According to HSE06, Al on C's site next to a vacancy of C in C [Fd-3m] (charge 0, spin 1/2, about Cs symmetry, nucleus: C with 4 C at 1.53 to 1.54 Å, 5.17 Å from the atom with the most spin, mean of 2 alike) has a ¹³C hyperfine A-tensor eigenvalue closest to zero of 8.76 MHz, a principal ¹³C hyperfine coupling constant of intermediate magnitude of 9.05 MHz, a principal ¹³C hyperfine coupling constant of largest magnitude of 17.7 MHz and a core polarisation term of the ¹³C isotropic HFCC of -2.84 MHz. According to HSE06, an iron atom occupying a silicon lattice site (Fe_Si) in 3C-SiC (3C polytype, charge -1, spin 5/2, about Td symmetry, nucleus: C with 4 Si at 1.87 to 1.89 Å, 4.77 Å from the atom with the most spin, mean of 12 alike) has a ¹³C hyperfine A-tensor eigenvalue closest to zero of 1.61 MHz, a principal ¹³C hyperfine coupling constant of intermediate magnitude of 1.64 MHz, a principal ¹³C hyperfine coupling constant of largest magnitude of 2.88 MHz and a core polarisation term of the ¹³C isotropic HFCC of -0.26 MHz.